In5GaP5As (space group P3m1), (11-20) in-plane biaxial strain of -1% by PET-OMat-S (machine-learned potential) => lowest optical phonon frequency at Γ (imaginary shown as negative) 31.59 cm-1
MgCdTe2 (space group R3m) by DFT-r2SCAN => lowest optical phonon frequency at Γ (imaginary shown as negative) 34.95 cm-1